We ran PBE+D3(BJ) on TaWS3Se [P3m1, No. 156] (biaxially strained by -1% in the (0001) plane) and found that its lattice strain Δd/d0 of the (0001) planes is 0.295 %.

We ran PBEsol on ilmenite-type LiAsO3 [R-3, No. 148] (biaxially strained by -1.6% in the (0001) plane) and found that its lattice strain Δd/d0 of the (0001) planes is 0.468 %.

We ran LDA on MnTe [P6_3/mmc, No. 194] (biaxially strained by +2.4% in the (0001) plane) and found that its lattice strain Δd/d0 of the (0001) planes is -1.334 %.

We ran PBEsol on WMoRu6 [P-6m2, No. 187] (biaxially strained by +2% in the (0001) plane) and found that its lattice strain Δd/d0 of the (0001) planes is -1.289 %.

When Au4Zn [R-3m, No. 166] (biaxially strained by +2.4% in the (0001) plane) is calculated with PBE, the lattice strain Δd/d0 of the (0001) planes is -3.358 %.

When GeSb2S4 [R3m, No. 160] (biaxially strained by -0.75% in the (0001) plane) is calculated with rev-vdW-DF2, the lattice strain Δd/d0 of the (0001) planes is 0.899 %.

We ran PBE+D3(BJ) on 1T-HfS2 [P-3m1] (-1.5% biaxial strain in the (0001) plane) and found that its lattice strain Δd/d0 of the (0001) planes is 0.557 %.

We ran PBE on RbVCl3 [P63/mmc] (+0.75% biaxial strain in the (0001) plane) and found that its lattice strain Δd/d0 of the (0001) planes is -0.189 %.

When Hf2MoN3 [P-3m1, No. 164] (biaxially strained by +2.4% in the (0001) plane) is calculated with r2SCAN, the lattice strain Δd/d0 of the (0001) planes is -2.564 %.

When W2Mo2SeTe7 [P3m1] (-1% biaxial strain in the (0001) plane) is calculated with rev-vdW-DF2, the lattice strain Δd/d0 of the (0001) planes is 0.527 %.

We ran PBE+D3(BJ) on FePSe3 [R-3, No. 148] (biaxially strained by -1% in the (0001) plane) (remark: doubtful) and found that its lattice strain Δd/d0 of the (0001) planes is 1.881 %.

We ran r2SCAN on Ti3Ta2Nb3C4 [P3m1] (+3.6% biaxial strain in the (0001) plane) and found that its lattice strain Δd/d0 of the (0001) planes is -1.567 %.

When MnZnO2 [P3m1] (-3% biaxial strain in the (0001) plane) is calculated with PBEsol, the lattice strain Δd/d0 of the (0001) planes is 3.259 %.

When TiBiFe2O6 [R3, No. 146] (biaxially strained by +1.5% in the (0001) plane) is calculated with PBEsol, the lattice strain Δd/d0 of the (0001) planes is -1.856 %.

When LiCa3MgB3N6 [R-3m, No. 166] (biaxially strained by +2.4% in the (0001) plane) is calculated with r2SCAN, the lattice strain Δd/d0 of the (0001) planes is -1.383 %.

When PbSnAs2 [R3m, No. 160] (biaxially strained by +0.8% in the (0001) plane) is calculated with PBE+D3(BJ), the lattice strain Δd/d0 of the (0001) planes is -0.566 %.

When HfNb2VC4 [R3m, No. 160] (biaxially strained by -1% in the (0001) plane) is calculated with PBE, the lattice strain Δd/d0 of the (0001) planes is 0.659 %.

When Ge3Si [P3m1] (-0.75% biaxial strain in the (0001) plane) is calculated with r2SCAN, the lattice strain Δd/d0 of the (0001) planes is 0.208 %.

When InGaAs2 [R-3m, No. 166] (biaxially strained by +0.8% in the (0001) plane) is calculated with PBE, the lattice strain Δd/d0 of the (0001) planes is -1.082 %.

We ran PBE on YLuO3 [P3m1] (-1.5% biaxial strain in the (0001) plane) and found that its lattice strain Δd/d0 of the (0001) planes is 1.635 %.

We ran PBEsol on FePd [P63/mmc] (+1% biaxial strain in the (0001) plane) and found that its lattice strain Δd/d0 of the (0001) planes is -0.681 %.

When InGaS2 [P-6m2, No. 187] (biaxially strained by -1% in the (0001) plane) is calculated with PBE+D3(BJ), the lattice strain Δd/d0 of the (0001) planes is 0.587 %.

We ran PBEsol on LaRu3As2 [P6/mmm] (-1.6% biaxial strain in the (0001) plane) and found that its lattice strain Δd/d0 of the (0001) planes is 1.268 %.

We ran PBEsol on CsTiBr3 [P63/mmc] (+2% biaxial strain in the (0001) plane) and found that its lattice strain Δd/d0 of the (0001) planes is -0.869 %.

When CaCu5-type LaCo5 [P6/mmm, No. 191] (biaxially strained by +2% in the (0001) plane) is calculated with PBE, the lattice strain Δd/d0 of the (0001) planes is -2.075 %.

We ran PBE on Fe3GaBi [R-3m, No. 166] (biaxially strained by +1.6% in the (0001) plane) and found that its lattice strain Δd/d0 of the (0001) planes is -0.921 %.

We ran r2SCAN on GaAlN2 [P3m1, No. 156] (biaxially strained by -0.8% in the (0001) plane) and found that its lattice strain Δd/d0 of the (0001) planes is 0.407 %.

When GaAl2N3 [P3m1, No. 156] (biaxially strained by +0.5% in the (0001) plane) is calculated with PBEsol, the lattice strain Δd/d0 of the (0001) planes is -0.276 %.

We ran PBE+D3(BJ) on WZrS4 [P-6m2, No. 187] (biaxially strained by +1.5% in the (0001) plane) and found that its lattice strain Δd/d0 of the (0001) planes is -0.465 %.

When hexagonal WC (biaxially strained by -3% in the (0001) plane) is calculated with PBE, the lattice strain Δd/d0 of the (0001) planes is 1.156 %.

We ran LDA on MgZnSe2 [R3m, No. 160] (biaxially strained by +1.5% in the (0001) plane) and found that its lattice strain Δd/d0 of the (0001) planes is -1.123 %.

When InGaSeTe [R3m, No. 160] (biaxially strained by -1.2% in the (0001) plane) is calculated with PBE+D3(BJ), the lattice strain Δd/d0 of the (0001) planes is 0.860 %.